First-principles data

| Formula | System | Method | Remark | Result |
|---|---|---|---|---|
| CH₃CH(CH₃)NCHCH₃_ads → CH₃CH(CH₃)NCCH₃_ads + H_ads on aluminum-terminated Ni₂Al₃(101̄1) | - | harmonic transition-state theory on optB88-vdW//rev-vdW-DF2 | the same calculation in rev-vdW-DF2 missed its lab check on barriers | lg(k_fwd/s⁻¹) at 200 °C 9.3; lg(k_fwd/s⁻¹) at 300 °C 10.0; lg(k_fwd/s⁻¹) at 400 °C 10.5; log10 of the site-normalized backward rate constant in s⁻¹ at unit coverages, 300 °C 9.0; log10 of the reactive sticking probability at 300 °C 0.0 |
| AlFI_ads → AlF_ads + I_ads on aluminum-terminated NiAl(100) | - | harmonic transition-state theory on r2SCAN+rVV10//rev-vdW-DF2 | the same calculation in rev-vdW-DF2 missed its lab check on barriers; the saddle is mainly another motion than the bond's breaking | lg(k_fwd/s⁻¹) at 200 °C 12.0; lg(k_fwd/s⁻¹) at 300 °C 12.0; lg(k_fwd/s⁻¹) at 400 °C 12.0; log10 of the site-normalized backward rate constant in s⁻¹ at unit coverages, 300 °C 5.8 |
| surface reaction CHNH₂_ads → NH₂_ads + CH_ads at the Al/Ru-terminated (110) surface of RuAl | - | harmonic transition-state theory on optB88-vdW//rev-vdW-DF2 | the same calculation in rev-vdW-DF2 missed its lab check on barriers | lg(k_fwd/s⁻¹) at 200 °C 9.7; lg(k_fwd/s⁻¹) at 300 °C 10.4; lg(k_fwd/s⁻¹) at 400 °C 10.9; log10 of the site-normalized backward rate constant in s⁻¹ at unit coverages, 300 °C 3.9 |
| the reaction CH3CH2OH* → CH3CH2O* + H* on Ir(111) precovered with 7.8 CO per nm² | 1.03 nm² cell | harmonic transition-state theory on RPBE//rev-vdW-DF2 | the layer rearranges into a higher form than its reference, and a lower one may exist; the reactant is unbound in this method, so this means little | lg(k_fwd/s⁻¹) at 200 °C 4.5; lg(k_fwd/s⁻¹) at 300 °C 5.9; lg(k_fwd/s⁻¹) at 400 °C 6.9 |
| the reaction CH3CH2OH* → CH2CH2OH* + H* on Mo(110) precovered with 2.7 CH2CHCH2 per nm² | 1.12 nm² cell | harmonic transition-state theory on r2SCAN+rVV10//rev-vdW-DF2 | the same calculation in rev-vdW-DF2 missed its lab check on clean surfaces' barriers | lg(k_fwd/s⁻¹) at 200 °C 6.5; lg(k_fwd/s⁻¹) at 300 °C 7.5; lg(k_fwd/s⁻¹) at 400 °C 8.3; log10 of the site-normalized backward rate constant in s⁻¹ at unit coverages, 300 °C 2.8 |
| the reaction BH2N(C(CH3)(NCH3))(CH3)* → Me-amd* + BH2* on Co(0001) | Me-amd: N,N'-dimethylacetamidinate | harmonic transition-state theory on RPBE//rev-vdW-DF2 | a lower, chelated state may have been missed | lg(k_fwd/s⁻¹) at 200 °C 5.2; lg(k_fwd/s⁻¹) at 300 °C 6.7; lg(k_fwd/s⁻¹) at 400 °C 7.8 |
| dissociation of adsorbed CH₃CH₂OH into adsorbed CH₃CHOH and H on PF₃-precovered Rh(111) (3.0 PF₃ per nm²) | 1.01 nm² cell | harmonic transition-state theory on r2SCAN+rVV10//rev-vdW-DF2 | the same calculation in rev-vdW-DF2 missed its lab check on clean surfaces' barriers; the slab's lower magnetic state isn't used | lg(k_fwd/s⁻¹) at 200 °C 7.6; lg(k_fwd/s⁻¹) at 300 °C 8.5; lg(k_fwd/s⁻¹) at 400 °C 9.2; log10 of the site-normalized backward rate constant in s⁻¹ at unit coverages, 300 °C 5.8 |
| the reaction CH3CNCH3* → CH3CNCH2* + H* on Ni/Si-terminated NiSi(010) (axes b < a < c) | - | harmonic transition-state theory on RPBE//rev-vdW-DF2 | - | lg(k_fwd/s⁻¹) at 200 °C 2.0; lg(k_fwd/s⁻¹) at 300 °C 3.7; lg(k_fwd/s⁻¹) at 400 °C 4.9; log10 of the site-normalized backward rate constant in s⁻¹ at unit coverages, 300 °C 7.4 |
| reaction HfI₄* + SiH₃* → HfI₃* + SiH₃I* on HfSi(210) with Si termination (axis convention b < c < a) | - | harmonic transition-state theory on r2SCAN+rVV10//rev-vdW-DF2 | the same calculation in rev-vdW-DF2 missed its lab check on barriers | lg(kf/s⁻¹) at 200 °C, site-normalised, unit coverages 4.8; lg(kf/s⁻¹) at 300 °C, site-normalised, unit coverages 6.2; lg(kf/s⁻¹) at 400 °C, site-normalised, unit coverages 7.1; log10 of the site-normalized backward rate constant in s⁻¹ at unit coverages, 300 °C 8.1 |
| reaction AlH(CH3)2* → AlH(CH3)* + CH3* on Al-terminated θ-CuAl2(001) precovered with 1.1 iPr-amd per nm² | 1.83 nm² cell, iPr-amd: N,N'-diisopropylacetamidinate | harmonic transition-state theory on optB88-vdW//rev-vdW-DF2 | the same calculation in rev-vdW-DF2 missed its lab check on clean surfaces' barriers | lg(k_fwd/s⁻¹) at 200 °C 8.4; lg(k_fwd/s⁻¹) at 300 °C 8.8; lg(k_fwd/s⁻¹) at 400 °C 9.2; log10 of the site-normalized backward rate constant in s⁻¹ at unit coverages, 300 °C 8.1; decadic logarithm of the reactive sticking coefficient at 300 °C in the absence of blocking by the layer 0.0 |
| bond scission SiH₂Cl₂* → SiHCl₂* + H* on Ru/Si-terminated CsCl-structure RuSi(110) bearing 6.2 coadsorbed CO per nm² | 0.97 nm² cell | harmonic transition-state theory on r2SCAN+rVV10//rev-vdW-DF2 | the same calculation in rev-vdW-DF2 missed its lab check on clean surfaces' barriers | lg(k_fwd/s⁻¹) at 200 °C 6.7; lg(k_fwd/s⁻¹) at 300 °C 7.8; lg(k_fwd/s⁻¹) at 400 °C 8.6; log10 of the site-normalized backward rate constant in s⁻¹ at unit coverages, 300 °C 3.4; decadic logarithm of the reactive sticking coefficient at 300 °C in the absence of blocking by the layer 0.0 |
| Ni(CH₂CHCH₂)(ads) → Ni(ads) + CH₂CHCH₂(ads) on NiSi₂(111), Si termination, Si precoverage 7.8 nm⁻² | 1.15 nm² cell | harmonic transition-state theory on rev-vdW-DF2 | this method missed its lab check on clean surfaces' barriers; the surface itself rearranges; the saddle has no imaginary mode on a rigid slab; DFT didn't follow the whole path | lg(k_fwd/s⁻¹) at 200 °C 1.3; lg(k_fwd/s⁻¹) at 300 °C 3.5; lg(k_fwd/s⁻¹) at 400 °C 5.1; log10 of the site-normalized backward rate constant in s⁻¹ at unit coverages, 300 °C 1.1 |
| surface reaction Hf(NH₃)I₂_ads → HfI₂_ads + NH₃_ads at the Hf/N-terminated (100) surface of HfN | - | harmonic transition-state theory on rev-vdW-DF2 | this method missed its lab check on barriers | lg(k_fwd/s⁻¹) at 200 °C 6.6; lg(k_fwd/s⁻¹) at 300 °C 7.7; lg(k_fwd/s⁻¹) at 400 °C 8.5; log10 of the site-normalized backward rate constant in s⁻¹ at unit coverages, 300 °C 6.0 |
| the reaction RhF6* → RhF5* + F* on Al/Rh-terminated RhAl(110) precovered with 15.8 Rh per nm² | 1.01 nm² cell | harmonic transition-state theory on optB88-vdW//rev-vdW-DF2 | the same calculation in rev-vdW-DF2 missed its lab check on clean surfaces' barriers; the surface itself rearranges; the program warned about an electronic state; may be too fast, as any rise to the separated fragments isn't counted | lg(k_fwd/s⁻¹) at 200 °C 9.7; lg(k_fwd/s⁻¹) at 300 °C 10.2; lg(k_fwd/s⁻¹) at 400 °C 10.6 |
| MoSi₂(110) surface step SiHBr₃(a) → SiHBr₂(a) + Br(a) (tetragonal phase, Mo/Si-terminated) | - | harmonic transition-state theory on optB88-vdW//rev-vdW-DF2 | the same calculation in rev-vdW-DF2 missed its lab check on barriers; it probably has a faster way to split; the saddle is mainly another motion than the bond's breaking; further bonds break past the saddle | lg(k_fwd/s⁻¹) at 200 °C 9.8; lg(k_fwd/s⁻¹) at 300 °C 10.4; lg(k_fwd/s⁻¹) at 400 °C 10.8; log10 of the site-normalized backward rate constant in s⁻¹ at unit coverages, 300 °C 6.6; log10 of the reactive sticking probability at 300 °C 0.0 |
| reaction SiHBr₃* → SiHBr₂* + Br* on Si-terminated ZrSi₂(021) (axes c < a < b) | - | harmonic transition-state theory on optB88-vdW//rev-vdW-DF2 | the same calculation in rev-vdW-DF2 missed its lab check on barriers; the saddle is mainly another motion than the bond's breaking | lg(k_fwd/s⁻¹) at 200 °C 10.5; lg(k_fwd/s⁻¹) at 300 °C 10.8; lg(k_fwd/s⁻¹) at 400 °C 11.0; log10 of the site-normalized backward rate constant in s⁻¹ at unit coverages, 300 °C -3.3; log10 of the reactive sticking probability at 300 °C -1.0 |
| H₂O(a) → OH(a) + H(a) on Ru(0001) precovered with 2.9 trimethylenemethane/nm² | 1.02 nm² cell, tmm: trimethylenemethane | harmonic transition-state theory on RPBE//rev-vdW-DF2 | - | lg(k_fwd/s⁻¹) at 200 °C -1.1; lg(k_fwd/s⁻¹) at 300 °C 0.8; lg(k_fwd/s⁻¹) at 400 °C 2.1; log10 of the site-normalized backward rate constant in s⁻¹ at unit coverages, 300 °C 5.7; decadic logarithm of the reactive sticking coefficient at 300 °C in the absence of blocking by the layer -12.7 |
| reaction Pt(CH3)3(Cp)* → Pt(CH3)2(Cp)* + CH3* on Pt(111) | - | harmonic transition-state theory on r2SCAN+rVV10//rev-vdW-DF2 | the same calculation in rev-vdW-DF2 missed its lab check on barriers | lg(k_fwd/s⁻¹) at 200 °C 1.4; lg(k_fwd/s⁻¹) at 300 °C 3.8; lg(k_fwd/s⁻¹) at 400 °C 5.5; log10 of the reactive sticking probability at 300 °C -0.3 |
| the reaction NH3* + F* → NH2* + HF* on Si/Ti-terminated C54-TiSi2(131) (axes a < b < c) | - | harmonic transition-state theory on rev-vdW-DF2 | this method missed its lab check on barriers | lg(kf/s⁻¹) at 200 °C, site-normalised, unit coverages -5.7; lg(kf/s⁻¹) at 300 °C, site-normalised, unit coverages -2.4; lg(kf/s⁻¹) at 400 °C, site-normalised, unit coverages -0.1; log10 of the site-normalized backward rate constant in s⁻¹ at unit coverages, 300 °C 11.5 |
| loss of CH₃CH(CH₂)CH₃ from adsorbed Al(CH₃CH(CH₂)CH₃)(CH₃O), giving Al(CH₃O)* + CH₃CH(CH₂)CH₃* on Al-terminated D023-ZrAl₃(110) | - | harmonic transition-state theory on r2SCAN+rVV10//rev-vdW-DF2 | the same calculation in rev-vdW-DF2 missed its lab check on barriers | lg(k_fwd/s⁻¹) at 200 °C 3.3; lg(k_fwd/s⁻¹) at 300 °C 5.0; lg(k_fwd/s⁻¹) at 400 °C 6.2; log10 of the site-normalized backward rate constant in s⁻¹ at unit coverages, 300 °C 11.5 |
| SiClI(a) → SiCl(a) + I(a) on CoSi₂(110)-Co/Si | - | harmonic transition-state theory on optB88-vdW//rev-vdW-DF2 | the same calculation in rev-vdW-DF2 missed its lab check on barriers | lg(k_fwd/s⁻¹) at 200 °C 10.2; lg(k_fwd/s⁻¹) at 300 °C 10.6; lg(k_fwd/s⁻¹) at 400 °C 10.9; log10 of the site-normalized backward rate constant in s⁻¹ at unit coverages, 300 °C 6.3 |